Simulation summary

| crystal | space group | system | method | result |
|---|---|---|---|---|
| monoclinic CdZn$_{4}$SSe$_{4}$ | Cm, monoclinic | Ga-for-Zn substitution (site 1 of 4), 1 in 12 | GGA-PBEsol | lattice parameter along the a axis 6.983 Å; lattice constant b 4.032 Å; c-axis lattice parameter 16.61 Å; average distance from the dopant site to its 4 nearest neighbors 2.535 Å; per-atom volume change ΔV/V$_{0}$ 1.412 % |
| SiGe | P1 | As substituting for Ge (site 6 of 6), 1 in 24 | r2SCAN meta-GGA | lattice parameter along the a axis 3.912 Å; lattice constant b 6.809 Å; c-axis lattice parameter 10.38 Å; average distance from the dopant site to its 4 nearest neighbors 2.444 Å; per-atom volume change ΔV/V$_{0}$ -0.036 % |
| anti-CdI2-type Ta$_{2}$C | - | (10$\bar{1}$0) surface, 13.5 Å film | GGA-PBE | electronic density of states near the Fermi level (within about 0.2 eV) 0.657 states/eV per atom |
| trigonal InGa$_{2}$Al$_{3}$N$_{6}$ | P3m1, trigonal | - | GGA-PBEsol | lattice parameter along the a axis 3.200 Å; c-axis lattice parameter 15.63 Å |